Calculated properties

YAu2Si2 (space group I4/mmm) by DFT-HSE06 (remark: not checked against measurements) => product ρλ of resistivity and mean free path (constant mean free path, along a) 18.8 ×10⁻¹⁶ Ω m², product ρλ of resistivity and mean free path (constant mean free path, along c) 16.7 ×10⁻¹⁶ Ω m², product ρλ of resistivity and mean free path (constant mean free path, averaged over directions) 18.0 ×10⁻¹⁶ Ω m²
HfPdGa (space group P-62c), r2SCAN structure by LAK => product ρλ of resistivity and mean free path (constant mean free path, along a) 101 ×10⁻¹⁶ Ω m², product ρλ of resistivity and mean free path (constant mean free path, along c) 18.2 ×10⁻¹⁶ Ω m², product ρλ of resistivity and mean free path (constant mean free path, from the conductivity's mean over directions) 40.2 ×10⁻¹⁶ Ω m²
CsCl-type TiRu, r2SCAN-relaxed structure by DFT-HSE06 => product ρλ of resistivity and mean free path (constant mean free path) 21.8 ×10⁻¹⁶ Ω m²
Hf5Ge3 (space group P63/mcm), r2SCAN-relaxed structure by LAK => product ρλ of resistivity and mean free path (constant mean free path, along a) 31.0 ×10⁻¹⁶ Ω m², product ρλ of resistivity and mean free path (constant mean free path, along c) 15.9 ×10⁻¹⁶ Ω m², product ρλ of resistivity and mean free path (constant mean free path, from the conductivity's mean over directions) 23.5 ×10⁻¹⁶ Ω m²
CsCl-type RhBe by DFT-r2SCAN (remark: not checked against measurements) => product ρλ of resistivity and mean free path (constant mean free path) 5.48 ×10⁻¹⁶ Ω m²
SrPt5 (space group P6/mmm), r2SCAN structure by DFT-PBEsol => product ρλ of resistivity and mean free path (constant mean free path, along a) 15.0 ×10⁻¹⁶ Ω m², product ρλ of resistivity and mean free path (constant mean free path, along c) 9.47 ×10⁻¹⁶ Ω m², product ρλ of resistivity and mean free path (constant mean free path, from the conductivity's mean over directions) 12.5 ×10⁻¹⁶ Ω m²
ZrCu2Cd (space group Fm-3m), r2SCAN-relaxed structure by DFT-r2SCAN => product ρλ of resistivity and mean free path (constant mean free path) 15.8 ×10⁻¹⁶ Ω m²
Sr3In11 (space group Immm), crystal structure from r²SCAN, cell edges a, b, c in order of increasing length by r2SCAN + SOC => product ρλ of resistivity and mean free path (constant mean free path, along a) 19.8 ×10⁻¹⁶ Ω m², product ρλ of resistivity and mean free path (constant mean free path, along b) 25.8 ×10⁻¹⁶ Ω m², product ρλ of resistivity and mean free path (constant mean free path, along c) 21.4 ×10⁻¹⁶ Ω m², product ρλ of resistivity and mean free path (constant mean free path, from the conductivity's mean over directions) 22.1 ×10⁻¹⁶ Ω m²
Zr4Al3 (space group P6/mmm), r2SCAN-relaxed structure by DFT-r2SCAN => product ρλ of resistivity and mean free path (constant mean free path, along a) 21.8 ×10⁻¹⁶ Ω m², product ρλ of resistivity and mean free path (constant mean free path, along c) 12.1 ×10⁻¹⁶ Ω m², product ρλ of resistivity and mean free path (constant mean free path, from the conductivity's mean over directions) 17.2 ×10⁻¹⁶ Ω m²
La3TiBi5 (space group P63/mcm), r2SCAN-relaxed structure by LAK (remark: without dispersion, so weakly bound layers or chains may lie too far apart) => product ρλ of resistivity and mean free path (constant mean free path, along a) 63.1 ×10⁻¹⁶ Ω m², product ρλ of resistivity and mean free path (constant mean free path, along c) 19.5 ×10⁻¹⁶ Ω m², product ρλ of resistivity and mean free path (constant mean free path, from the conductivity's mean over directions) 36.2 ×10⁻¹⁶ Ω m²
BaAl2Si2 (space group Pnma), r2SCAN-optimized geometry with lattice parameters b < a < c by DFT-HSE06 (remark: its Fermi surface is small, so slight doping could change this greatly) => product ρλ of resistivity and mean free path (constant mean free path, along a) 360 ×10⁻¹⁶ Ω m², product ρλ of resistivity and mean free path (constant mean free path, along b) 173 ×10⁻¹⁶ Ω m², product ρλ of resistivity and mean free path (constant mean free path, along c) 725 ×10⁻¹⁶ Ω m², product ρλ of resistivity and mean free path (constant mean free path, from the conductivity's mean over directions) 302 ×10⁻¹⁶ Ω m²
half-Heusler MgNiBi by RPBE (remark: not checked against measurements) => product ρλ of resistivity and mean free path (constant mean free path) 12.5 ×10⁻¹⁶ Ω m²